First-principles data

When the hexagonal Ru3Ir (10-11) surface (P6_3/mmc) is calculated with r2SCAN, the surface formation energy is 3.26 J/m2.
We ran HSE06 on alpha-AgVO3 and found that its calculated E_g^dir is 3.34 eV and its bandgap calculated with spin–orbit coupling (SOC) is 3.08 eV.
When orthorhombic Ce4Ni3Pt (Pmm2) is calculated with r2SCAN (remark: the magnetic order is undecided), the magnetization M is 0.52 μB/atom.
We ran r2SCAN on tetragonal Cd2OSe (I-42d) and found that its average volume per atom is 21.6 A^3/atom.
We ran r²SCAN+U on the monoclinic K2Ti8O17 (20-1) surface (C2/m) and found that its surface formation energy is 0.64 J/m2.
We ran r2SCAN on σ-V2Co and found that its magnetization M is 0.00 μB/atom.
We ran r2SCAN on orthorhombic Zr2Ti3Ge4 (Pnma) and found that its formation energy is -0.89 eV/atom.
We ran r²SCANh on cubic ScIn7Al24P32 (P-43m) and found that its magnetization M is 0.00 μB/atom.
When tetragonal Ir2NbAl (P4/mmm) is calculated with r2SCAN, the average volume per atom is 14.6 A^3/atom.
We ran r2SCAN on tetragonal VCr2Si (P4_2/mmc) and found that its crystallographic density D_x is 6.51 g/cm^3, its decomposition energy ΔE_d (compound minus competing phases) is 35 meV per atom, its atomization energy per atom is 4.39 eV/atom and its electronic DOS g(E_F) is 0.60 per eV per atom.
We ran r2SCAN on hexagonal IrB3 (P6_3/mmc) and found that its magnetization M is 0.00 μB/atom.
When monoclinic BaSi2O5 is calculated with r2SCAN, the bulk elastic modulus is 56 GPa.
When trigonal ordered Mg0.5Cd0.5Te0.5S0.5 (P3m1) is calculated with HSE06, the average volume per atom is 28.9 A^3/atom.
When orthorhombic V5Ge (Cmmm) is calculated with LDA, the crystallographic density D_x is 7.16 g/cm^3, the decomposition energy ΔE_d (compound minus competing phases) is 64 meV per atom and the electronic DOS g(E_F) is 0.87 per eV per atom.
We ran r2SCAN on tetragonal Cs2UO4 (I4/mmm) and found that its average volume per atom is 20.7 A^3/atom.
When the (001) surface of Sc4HfN5 (I4/m) is calculated with r2SCAN, the surface formation energy is 1.47 J/m2.
When orthorhombic Sc3Fe4Ge4 (Immm) is calculated with r2SCAN, the maximum local moment m_max is 2.55 Bohr magnetons, the magnetic polarization J is 0.00 T, the absolute spin polarisation at the Fermi level is 0.00 % and the lowest energy among non-FM spin configurations, referenced to FM is -50 meV per magnetic atom.
When orthorhombic Mn2Pd7Au3 (Fmmm) is calculated with r2SCAN, the maximum local moment m_max is 4.27 Bohr magnetons, the magnetic polarization J is 0.00 T, the absolute spin polarisation at the Fermi level is 0.00 % and the lowest energy among non-FM spin configurations, referenced to FM is -18 meV per magnetic atom.
We ran r²SCAN+rVV10 on the orthorhombic Hf3AlO (131) surface (Cmcm) and found that its surface formation energy is 2.19 J/m2.
When orthorhombic BiInSe (Pnma) is calculated with HSE06, the calculated bandgap energy is 1.02 eV.
When the monoclinic Ti3O5 (102) surface (C2/m) is calculated with r2SCAN, the workfunction is 3.32 eV.
We ran HSE06 on tetragonal TcGaSi (I4mm) and found that its calculated bandgap energy is 1.04 eV.
We ran the study of adsorption in HSE06+D4 (starting from r²SCAN+rVV10's structures) on the monoclinic GeSiS3 (100) surface (P2_1/c) and found that its adsorption energy E_ads of CO calculated using HSE06 with the D4 dispersion correction is -0.17 eV.
We ran r2SCAN on hexagonal SrCuBi (P6_3/mmc) and found that its crystallographic density D_x is 7.20 g/cm^3, its decomposition energy ΔE_d (compound minus competing phases) is 36 meV per atom, its atomization energy per atom is 3.30 eV/atom and its electronic DOS g(E_F) is 0.01 per eV per atom.
When triclinic Cu8NiGa7O16 (P1) is calculated with r2SCAN, the bulk elastic modulus is 100 GPa.
We ran r²SCAN+rVV10 on trigonal TlPd2Se3 (P-3m1) and found that its Wulff shape elongation is 1, its flatness of the minimum-surface-energy crystal shape is 2.98, its area fraction of the dominant facet family in the Wulff shape is 53 %, its area-averaged γ of the equilibrium crystal shape (ECS) is 0.524 J/m2, its ΔE_f (5 nm particle) is -0.329 eV/atom and its Wulff crystal sphericity is 0.76.
We ran r²SCAN+rVV10 on orthorhombic Sc3As2Se (Immm) and found that its average volume per atom is 20.2 A^3/atom.
When triclinic Ba8Ni7SnF32 (P1) is calculated with r²SCAN+U, the formation energy is -3.26 eV/atom.
When the (310) surface of YNi4Ge2 (P42/mnm) (no spin) is calculated with r2SCAN, the surface formation energy is 1.69 J/m2.
We ran r2SCAN on tetragonal RuAl2 (I4/mmm) and found that its crystallographic density D_x is 6.27 g/cm^3, its decomposition energy ΔE_d (compound minus competing phases) is 20 meV per atom, its atomization energy per atom is 5.25 eV/atom and its electronic DOS g(E_F) is 0.03 per eV per atom. Measurements on RuAl2 (Fddd) find a density of 6.206 g/cm³ (X-ray).
When inverse perovskite Ca3PbO is calculated with r2SCAN, the formation energy is -1.76 eV/atom.
When a neutral missing Ti atom in pyrophanite (MnTiO3) is calculated with r²SCAN+U, the change in net spin moment caused by a single vacancy is 2 Bohr magnetons.